hexagonal magnesium nickel silicide (Mg2NiSi) (#194) was studied in PBEsol, where its density of states within about 0.2 eV of the Fermi level equals 0.346 states/eV per atom.

Within r2SCAN+SOC, the (110) surface of ZrRhZnIn (F-43m) (6.9 Å film) is found to have a density of states within about 0.2 eV of the Fermi level of 0.674 states/eV per atom.

The (110) surface of NbRu2Fe (P4/mmm) (6.6 Å film) was studied in LDA (VWN), where its density of states within about 0.2 eV of the Fermi level equals 1.094 states/eV per atom, its spin polarisation near the Fermi level equals -4.91 % and its largest spin moment on one atom equals 2.808 μB.

Within TASK, the trigonal Ni-Cu-In compound Ni2CuIn2(11-20) surface (#156) (8.4 Å slab) is found to have a density of states within about 0.2 eV of the Fermi level of 0.560 states/eV per atom.

Within MS1, the (11-20) surface plane of rhombohedral scandium tin oxide (ScSnO2) (#166) (9.6 Å slab) is found to have a density of states within about 0.2 eV of the Fermi level of 0.109 states/eV per atom.

Within PBEsol, the tetragonal Zr-Ru-Co compound Zr5RuCo4(110) surface (#123) (4.5 Å slab) is found to have a density of states within about 0.2 eV of the Fermi level of 0.889 states/eV per atom and a largest spin moment on one atom of 0.000 μB.

Within SCAN+rVV10, the cubic Zr-Ru-Rh-Ga compound ZrRuRhGa(110) surface (#216) (11.0 Å slab) is found to have a density of states within about 0.2 eV of the Fermi level of 0.468 states/eV per atom.

the tetragonal Co-Ni-Cu compound CoNiCu(110) surface (#99) (6.9 Å slab) was studied in LDA, where its density of states within about 0.2 eV of the Fermi level equals 1.330 states/eV per atom, its spin polarisation near the Fermi level equals -73.39 % and its largest spin moment on one atom equals 1.839 μB.

Within r2SCAN+rVV10, a sheet of monoclinic NbW2S3Te3 (#8) (2L) is found to have a density of states within about 0.2 eV of the Fermi level of 0.395 states/eV per atom.

Within rev-vdW-DF2, a sheet of rhombohedral GeBiGaTe4 (#160) (2L) is found to have a density of states within about 0.2 eV of the Fermi level of 0.253 states/eV per atom.

Within MGGAC, rhombohedral Bi2SbTe (#166) is found to have a density of states within about 0.2 eV of the Fermi level of 0.627 states/eV per atom and a mean Fermi velocity of 9.469 10⁵ m/s.

Within HSE06, rhombohedral Ni-Cu-Al compound NiCu3Al3 (#160) is found to have a density of states within about 0.2 eV of the Fermi level of 0.262 states/eV per atom.

Within LDA, the (100) surface of CuGaAl (P4/nmm) (22.4 Å film) is found to have a density of states within about 0.2 eV of the Fermi level of 0.352 states/eV per atom.

Within LDA, tetragonal calcium silver germanide (CaAg2Ge2) (#139) is found to have a density of states within about 0.2 eV of the Fermi level of 0.298 states/eV per atom.

The (001) surface of Ir5Rh4 (Immm) (5.7 Å film) was studied in rev-vdW-DF2, where its density of states within about 0.2 eV of the Fermi level equals 1.469 states/eV per atom.

The (11-20) surface of PtAu3 (P-6m2) (8.4 Å film) was studied in HISS (remark: doubtful), where its density of states within about 0.2 eV of the Fermi level equals 0.278 states/eV per atom.

Pt3Al (Pm-3m) was studied in HISS, where its density of states within about 0.2 eV of the Fermi level equals 0.526 states/eV per atom and its mean Fermi velocity equals 4.736 10⁵ m/s.

Within r2SCAN+rVV10, the tetragonal Ta-Ni-Al compound TaNi4Al5(101) surface (#123) (11.2 Å slab) is found to have a density of states within about 0.2 eV of the Fermi level of 0.455 states/eV per atom.

monoclinic vanadium selenide (V3Se4) (#12) was studied in r2SCAN (remark: not the ground state; doubtful: it relaxed to a cell whose proportions differ from the given one's by over 8%), where its density of states within about 0.2 eV of the Fermi level equals 0.428 states/eV per atom, its spin polarisation near the Fermi level equals 99.99 % and its largest spin moment on one atom equals 2.311 μB.

Within r2SCAN, a (10-10) film of magnesium iridium antimonide (Mg2Ir3Sb) (about 8 Å thick, orientation given in the ordered crystal's axes, with zinc in place of the outermost magnesium) is found to have a density of states within about 0.2 eV of the Fermi level of 0.573 states/eV per atom.

Within HSE06, a (10-10) film of HfNbCSn (~8 Å thick, outermost Sn replaced by Ge) is found to have a density of states within about 0.2 eV of the Fermi level of 0.457 states/eV per atom.

the tetragonal Hf-Pt-Cu compound HfPt2Cu(100) surface (#139) (7.9 Å slab) was studied in r2SCAN, where its density of states within about 0.2 eV of the Fermi level equals 0.803 states/eV per atom.

Within HSE06, Heusler VNi2Al is found to have a density of states within about 0.2 eV of the Fermi level of 0.449 states/eV per atom and a mean Fermi velocity of 4.383 10⁵ m/s.

Within r2SCAN, a (110) film of Zr3NbPd2 (about 10 Å thick ({110} on the underlying cubic axes), with Pt for the outermost Pd) is found to have a density of states within about 0.2 eV of the Fermi level of 1.050 states/eV per atom.